We ran r2SCAN on SnTe [Fm3̄m] (in the GeTe lattice) (remark: doubtful) and found that its N(E) within ~0.2 eV of E_F is 0.077 states/eV per atom. When Co₂PCl [P4̄m2] is calculated with PW91, the N(E) within ~0.2 eV of E_F is 1.186 states/eV per atom, the Fermi-surface average of v_F is 1.606 10⁵ m/s, the spin polarization ratio near the Fermi energy is -54.99 % and the maximum local spin moment is 0.688 μ_B. When Si2CGe [Pmn21] is calculated with PBEsol+D3, the N(E) within ~0.2 eV of E_F is 0.132 states/eV per atom. When AgCuIn [I4mm] is calculated with MS2, the N(E) within ~0.2 eV of E_F is 0.237 states/eV per atom and the Fermi-surface average of v_F is 12.11 10⁵ m/s. When B2 TiPt [Pm-3m] is calculated with LDA, the N(E) within ~0.2 eV of E_F is 1.432 states/eV per atom and the Fermi-surface average of v_F is 3.913 10⁵ m/s. When Mg2AgSn2 [I41/amd] is calculated with PBE, the N(E) within ~0.2 eV of E_F is 0.401 states/eV per atom. We ran WC on Li₄NiHg₂Sn [R3m] (-0.8% strain applied along the [0001] axis) and found that its N(E) within ~0.2 eV of E_F is 0.335 states/eV per atom. We ran PW91+SOC on PtAg [P4/mmm] and found that its N(E) within ~0.2 eV of E_F is 0.636 states/eV per atom.